With DFT (r2SCAN), we obtain for GaNi$_6$Fe$_5$ (space group P$\bar{3}$m1) an enthalpy of formation of -0.10 eV atom⁻¹.